DFT results

formula & symmetry & case & functional & remark & result \\
\hline
WC-type NTa & - & - & DFT-r2SCAN & - & specific heat at 300 K 0.192 J/(g K) \\
ordered BaSe0.25S0.75 & P2/m, #10 & temp. 600 K & r²SCAN+rVV10 & - & cubic forces at classical thermal displacements percent of harmonic 27; four phonon percent of heat carrying phonons scattering 11; tunnelling percent of conductivity 9 \\
ordered Mg0.2Cd0.8Te & I-4m2, #119 & - & r²SCAN+rVV10 and r²SCAN & signs depend on the cell's orientation & piezoelectric strain coefficient (d15) -5.2 pC/N; piezoelectric strain coefficient (d31) -2.9 pC/N \\
ordered Mg0.5Zn0.5SnAs2 & I-4, #82 & - & r²SCAN+rVV10 and r²SCAN & - & electron Frohlich coupling 0.071; electron polaron binding 2.1 meV; electron polaron mass 0.055 m_e; hole Frohlich coupling 0.184; hole polaron binding 5.6 meV; mean longitudinal polar phonon 30 meV \\
HfO5SrV & C2/c, #15 & - & DFT-HSE06 & - & electronic permittivity 3.83; refractive index 1.96; birefringence 0.086; reflectance below the gap 0.105; electronic polarisability 13.1 Å³ per formula unit \\
AsLaO4 & I41/a, #88 & p-type transport & HSE06+SOC & The holes are so heavy that they may hop rather than move in bands, which the calculation assumes & Seebeck coefficient at 600 K (doping 1e+18 per cm³) 874 μV/K; Seebeck coefficient at 600 K (doping 1e+19 per cm³) 676 μV/K; Seebeck coefficient at 600 K (doping 1e+20 per cm³) 477 μV/K; Seebeck coefficient at 600 K (doping 1e+21 per cm³) 281 μV/K \\
HfSn2 & P6222, #180 & - & DFT-r2SCAN & - & resistivity at 300 K 19.0 μΩ cm \\
InKO6Te2 & Pnma, #62 & - & DFT-r2SCAN & - & highest phonon frequency 813 cm-1; highest longitudinal phonon frequency at gamma 813 cm-1; mean phonon frequency 311 cm-1; Debye temperature of the mean phonon frequency 596 K; widest phonon gap 187 cm-1; zero point energy 57.8 meV/atom \\